Simulation summary

MgCdZn2Se4 in I-42m
functional: PET-MAD-S 1.6+D3(BJ) (machine-learned potential)
G_Hill: 21.74 GPa
Young's modulus (Voigt–Reuss–Hill average): 57.75 GPa
C11: 72.70 GPa
C12: 46.37 GPa
C13: 47.75 GPa
C33: 76.02 GPa

MgPb4S5 in R-3m
functional: MACE-MPA-0 (machine-learned potential)
G_Hill: 23.91 GPa
Young's modulus (Voigt–Reuss–Hill average): 62.39 GPa
C11: 76.79 GPa
C12: 36.77 GPa
C13: 42.31 GPa
C33: 83.49 GPa

Nb4AlGeC2 in P-6m2
functional: PET-OMat-S (machine-learned potential)
G_Hill: 107.1 GPa
Young's modulus (Voigt–Reuss–Hill average): 268.1 GPa
C11: 300.0 GPa
C12: 94.52 GPa
C13: 134.6 GPa
C33: 295.1 GPa

RbHg2InSe4 in I222
functional: PET-MAD-S 1.6+D3(BJ) (machine-learned potential)
G_Hill: 10.00 GPa
Young's modulus (Voigt–Reuss–Hill average): 25.85 GPa
Poisson's ratio (Hill): 0.292
vL (polycrystal): 2.370 km s⁻¹
shear sound speed (polycrystalline): 1.284 km s⁻¹
Debye temperature from elastic constants: 135.2 K

NaGeSb in P3m1
functional: PET-MAD-S 1.6+D3(BJ) (machine-learned potential)
G_Hill: 18.75 GPa
Young's modulus (Voigt–Reuss–Hill average): 47.08 GPa
C11: 76.57 GPa
C12: 20.71 GPa
C13: 20.14 GPa
C33: 34.72 GPa

Mg3Zn2Se5 in C2/m
functional: MACE-MPA-0 (machine-learned potential)
G_Hill: 38.17 GPa
Young's modulus (Voigt–Reuss–Hill average): 95.80 GPa
Poisson's ratio (Hill): 0.255
vL (polycrystal): 4.859 km s⁻¹
shear sound speed (polycrystalline): 2.786 km s⁻¹
Debye temperature from elastic constants: 338.3 K

V3ZnC2 in P63/mmc
functional: PET-MAD-S 1.6 (machine-learned potential)
G_Hill: 128.0 GPa
Young's modulus (Voigt–Reuss–Hill average): 304.7 GPa
C11: 372.9 GPa
C12: 77.74 GPa
C13: 73.57 GPa
C33: 289.1 GPa

YSn2N3 in P-3m1
functional: PET-OMat-S (machine-learned potential)
G_Hill: 40.86 GPa
Young's modulus (Voigt–Reuss–Hill average): 111.2 GPa
C11: 219.8 GPa
C12: 102.7 GPa
C13: 82.18 GPa
C33: 222.1 GPa

MgPt6Al in P4/mmm
functional: MACE-MPA-0 (machine-learned potential)
G_Hill: 73.39 GPa
Young's modulus (Voigt–Reuss–Hill average): 195.6 GPa
C11: 250.3 GPa
C12: 166.9 GPa
C13: 165.1 GPa
C33: 258.8 GPa

BaTlO6I in P312
functional: DFT (PBEsol)
G_Hill: 28.47 GPa
Young's modulus (Voigt–Reuss–Hill average): 76.00 GPa
C11: 149.9 GPa
C12: 92.18 GPa
C13: 45.88 GPa

Pb2Sn2CdTe5 in P3m1
functional: SevenNet-l3i5 (machine-learned potential)
G_Hill: 12.01 GPa
Young's modulus (Voigt–Reuss–Hill average): 32.20 GPa
Poisson's ratio (Hill): 0.340
vL (polycrystal): 2.735 km s⁻¹
shear sound speed (polycrystalline): 1.345 km s⁻¹
Debye temperature from elastic constants: 137.4 K

Cs4Sn3PbSb4 in P3m1
functional: PET-MAD-S 1.6 (machine-learned potential)
G_Hill: 10.62 GPa
Young's modulus (Voigt–Reuss–Hill average): 27.15 GPa
C11: 38.30 GPa
C12: 10.47 GPa
C13: 15.26 GPa
C33: 26.50 GPa

CaAu3Si in I4mm
functional: PET-OMat-S (machine-learned potential)
G_Hill: 11.81 GPa
Young's modulus (Voigt–Reuss–Hill average): 33.82 GPa
C11: 103.4 GPa
C12: 58.63 GPa
C13: 86.37 GPa
C33: 106.1 GPa

FrCsAgGaCl6 in F-43m
functional: PBEsol+SOC
G_Hill: 12.08 GPa
Young's modulus (Voigt–Reuss–Hill average): 32.38 GPa
C11: 46.05 GPa
C12: 27.53 GPa
C44: 14.44 GPa

Zn2Hg3Te5 in I-4m2
functional: SevenNet-l3i5 (machine-learned potential)
G_Hill: 14.39 GPa
Young's modulus (Voigt–Reuss–Hill average): 38.22 GPa
C11: 61.42 GPa
C12: 18.06 GPa
C13: 31.72 GPa
C33: 48.33 GPa

PdZr2 in I4/mcm
functional: PET-MAD-S 1.6 (machine-learned potential)
G_Hill: 24.30 GPa
Young's modulus (Voigt–Reuss–Hill average): 68.11 GPa
C11: 145.7 GPa
C12: 109.4 GPa
C13: 83.32 GPa
C33: 195.1 GPa

Na2ScBO4 in I-4
functional: SevenNet-0 (machine-learned potential)
G_Hill: 32.49 GPa
Young's modulus (Voigt–Reuss–Hill average): 85.64 GPa
C11: 147.1 GPa
C12: 44.44 GPa
C13: 66.87 GPa
C33: 79.41 GPa

Fe3MoAl2 in P3m1
functional: MACE-MPA-0 (machine-learned potential)
G_Hill: 59.81 GPa
Young's modulus (Voigt–Reuss–Hill average): 161.3 GPa
highest Gamma-point phonon wavenumber of the calculated cell: 369.5 cm⁻¹
ΔH_mix relative to Fe2Al (P-3m1) and Mo2Al (P-3m1): 78.99 meV atom⁻¹
Poisson's ratio (Hill): 0.348
vL (polycrystal): 6.153 km s⁻¹

K2I3Cl in P-1
functional: DFT (PBEsol)
G_Hill: 3.71 GPa
Young's modulus (Voigt–Reuss–Hill average): 9.77 GPa
highest Gamma-point phonon wavenumber of the calculated cell: 223.5 cm⁻¹
Poisson's ratio (Hill): 0.317
vL (polycrystal): 2.099 km s⁻¹
shear sound speed (polycrystalline): 1.087 km s⁻¹

BaZnOTe in P3m1
functional: PET-MAD-S 1.6 (machine-learned potential)
G_Hill: 19.86 GPa
Young's modulus (Voigt–Reuss–Hill average): 52.29 GPa
C11: 89.83 GPa
C12: 42.46 GPa
C13: 28.90 GPa
C33: 60.93 GPa

VCo3Te4 in P-43m
functional: DFT-LDA
G_Hill: 19.97 GPa
Young's modulus (Voigt–Reuss–Hill average): 53.78 GPa
C11: 79.55 GPa
C12: 47.71 GPa
C44: 23.24 GPa
Poisson's ratio (Hill): 0.346

TiTaRu4Al2 in P4/mmm
functional: PET-OMAD-S (machine-learned potential)
G_Hill: 114.7 GPa
Young's modulus (Voigt–Reuss–Hill average): 292.9 GPa
C11: 369.6 GPa
C12: 148.9 GPa
C13: 135.3 GPa
C33: 385.8 GPa

Ni4BC in P4/mmm
functional: PET-OMat-S (machine-learned potential)
G_Hill: 75.42 GPa
Young's modulus (Voigt–Reuss–Hill average): 205.0 GPa
C11: 353.3 GPa
C12: 270.6 GPa
C13: 102.6 GPa
C33: 519.9 GPa

KRbNa2Cd2Te4 in C222
functional: PET-OMAD-S (machine-learned potential)
G_Hill: 6.48 GPa
Young's modulus (Voigt–Reuss–Hill average): 17.28 GPa
highest Gamma-point phonon wavenumber of the calculated cell: 217.6 cm⁻¹
Poisson's ratio (Hill): 0.334
vL (polycrystal): 2.391 km s⁻¹
shear sound speed (polycrystalline): 1.194 km s⁻¹

ZrNiAl in P63/mmc
functional: PET-OMat-S (machine-learned potential)
G_Hill: 46.51 GPa
Young's modulus (Voigt–Reuss–Hill average): 124.9 GPa
C11: 191.7 GPa
C12: 138.9 GPa
C13: 72.59 GPa
C33: 239.0 GPa

InGa2P2As in Imm2
functional: PET-OMAD-S (machine-learned potential)
G_Hill: 35.58 GPa
Young's modulus (Voigt–Reuss–Hill average): 90.91 GPa
Poisson's ratio (Hill): 0.278
theoretical Vickers hardness (Hv, empirical model): 5.373 GPa
vL (polycrystal): 4.908 km s⁻¹
shear sound speed (polycrystalline): 2.724 km s⁻¹

Zn2ZrTiN4 in P2/m
functional: PET-MAD-S 1.6 (machine-learned potential)
G_Hill: 87.46 GPa
Young's modulus (Voigt–Reuss–Hill average): 229.3 GPa
highest Gamma-point phonon wavenumber of the calculated cell: 679.6 cm⁻¹
Poisson's ratio (Hill): 0.311
vL (polycrystal): 7.054 km s⁻¹
shear sound speed (polycrystalline): 3.697 km s⁻¹

Al3PAs2 in Imm2
functional: GFN1-xTB (tight binding)
G_Hill: 31.75 GPa
Young's modulus (Voigt–Reuss–Hill average): 82.49 GPa
Poisson's ratio (Hill): 0.299
theoretical Vickers hardness (Hv, empirical model): 4.795 GPa
vL (polycrystal): 5.733 km s⁻¹
shear sound speed (polycrystalline): 3.070 km s⁻¹

K2TeO4 in I4/mmm
functional: SevenNet-l3i5 (machine-learned potential)
G_Hill: 36.74 GPa
Young's modulus (Voigt–Reuss–Hill average): 89.95 GPa
C11: 175.1 GPa
C12: 15.46 GPa
C13: 18.09 GPa
C33: 73.05 GPa

Ag2InGaSSe3 in P1
functional: PET-OMAD-S (machine-learned potential)
G_Hill: 15.76 GPa
Young's modulus (Voigt–Reuss–Hill average): 43.00 GPa
highest Gamma-point phonon wavenumber of the calculated cell: 316.0 cm⁻¹
ΔH_mix relative to Ag2In2SSe3 (C2) and Ag2Ga2SSe3 (C2): 0.361 meV atom⁻¹
Poisson's ratio (Hill): 0.364
vL (polycrystal): 3.631 km s⁻¹

Cs4IF3 in Pm-3m
functional: PET-OMAD-S (machine-learned potential)
G_Hill: 7.77 GPa
Young's modulus (Voigt–Reuss–Hill average): 19.82 GPa
highest Gamma-point phonon wavenumber of the calculated cell: 145.8 cm⁻¹
Poisson's ratio (Hill): 0.275
vL (polycrystal): 2.531 km s⁻¹
shear sound speed (polycrystalline): 1.410 km s⁻¹

BaSr2As2 in P-3m1
functional: DFT (PBEsol)
G_Hill: 14.95 GPa
Young's modulus (Voigt–Reuss–Hill average): 38.64 GPa
C11: 59.74 GPa
C12: 28.95 GPa
C13: 26.65 GPa
C33: 27.49 GPa